First-principles data

rev-vdW-DF2 predicts that monoclinic NaN₃ (C2/m, No. 12) (under 1.5 GPa pressure) has a mean atomic volume of 13 Å^3/atom.
PBEsol gives trigonal CdS (P3m1, No. 156) (-3% (0001) biaxial strain) an effective mass of electrons of 0.11 mₑ. When unstrained CdS (phase not stated) is measured, the electron mass is 0.2 m_e (isotropic).
AM05 predicts that orthorhombic ordered Zr₀.₅Ti₀.₅H (Pmmm, No. 47) (+2% axial strain in the [010] direction) has a theoretical bandgap of 0.0 eV.
LDA predicts that tetragonal Pt₅ZnSi (P4/mmm, No. 123) has a mean atomic volume of 15 Å^3/atom.
PET-OMat-S (machine-learned potential) predicts that monoclinic Li₂Pt₇Pd₇ (C2, No. 5) (+1.5% (001) biaxial strain) has a mean atomic volume of 15 Å^3/atom.
PBE gives trigonal Al₃P₂As (P3m1, No. 156) (+1.5% strain along [11̄00], no Poisson relaxation) a total energy per atom referenced to zero strain of 2.108 meV per atom and a uniaxial stress (+ tensile, − compressive) of 2.059 GPa.
PBE gives rhombohedral ordered Sn₀.₁₂₅Si₀.₈₇₅C (R3m, No. 160) a lowest Γ-point phonon frequency excluding acoustic modes (imaginary reported as negative) of 78.61 cm⁻¹, an average electronic part of the relative permittivity of 7.459, a polarization-averaged long-wavelength refractive index of 2.731 and a double refraction (ne − no) of 0.065.
PBEsol gives tetragonal HfSF₂ (P4/mmm, No. 123) a theoretical direct gap Eg,dir of 1.626 eV.
PBE gives tetragonal NbNiSi (P4₂22, No. 93) a mean atomic volume of 16 Å^3/atom.
PBEsol gives trigonal Al₂B₂N₃P (P3m1, No. 156) a theoretical bandgap of 0.7 eV.
PBE gives rhombohedral BaLa₂TiO₆ (R32, No. 155) (under 8 GPa pressure) a lattice parameter along the a axis of 6.106 Å, a lattice constant c of 15.26 Å, a mass density of 5.652 g cm⁻³, a mean NN distance of 2.090 Å and a volume change of -9.835 %.
PBEsol predicts that tetragonal ordered Ba₀.₅Sr₀.₅ZrO₃ (P4/mmm, No. 123) has an effective mass of electrons of 0.48 mₑ.